Simulation summary

| Formula | Symmetry | Case | Method | Remark | Work function φ [eV] |
|---|---|---|---|---|---|
| Au1 Ga2 Pd2 (100) | P4/mbm | 3.6 Å slab | HSE03+SOC | - | 4.34 |
| Pt3 Ti2 Zn1 (100) | C2/m | 4.1 Å slab | r2SCAN+rVV10 | - | 4.21 |
| Ni4Si | I4/m | (110) surface, 7.7 Å film | HSEsol | - | 4.39 |
| Pt1 Se3 Ta1 Te1 | Cm | free-standing 2D crystal, N = 3 layers | rVV10 | doubtful | 4.53 |
| Pt5 Zn1 (110) | P4/mmm | 9.7 Å slab | vdW-DF3-opt2 | - | 5.74 |
| BaRh4Sn6 | I-42m | (001) surface, 4.8 Å film | HSE12s | - | 4.56 |
| Ra2AuO3 | - | (001) film, about 13 Å thick (on the ordered crystal's own axes), with Sr for the outermost Ra | r²SCAN | - | 2.12 |
| hexagonal Ni3Sn (10-10) | - | 9.1 Å slab | r2SCAN+rVV10 | - | 4.57 |
| Nb1 Pd6 Pt2 (001) | C2/m | 17.7 Å slab | SCAN+rVV10 | - | 5.08 |
| Ti3Fe2Ga | P4/mmm | (101) surface, 8.3 Å film | DFT-LDA | - | 4.07 |
| Ge3 Mn2 Pd1 Sc3 (010) | Amm2 | 5.6 Å slab | r²SCAN | not the ground state; doubtful | 3.49 |
| Co1 Ni2 | - | (001)-oriented slab, about 10 Å thick, with silicon in place of the outermost nickel | HSE | doubtful | 4.17 |
| AgP2VS6 | P2/c | sheet, 2 layers | rVV10 | not the ground state | 5.66 |
| Ni2 Si2 Zr1 (100) | P4/nmm | 5.7 Å slab | r²SCAN | - | 4.55 |
| Al2 Ni1 Ti1 (110) | P4/mmm | 10.0 Å slab | HSE | - | 4.50 |
| Ti4Fe5Ga | P4/mmm | (110) surface, 6.2 Å film | r2SCAN+rVV10 | doubtful | 4.60 |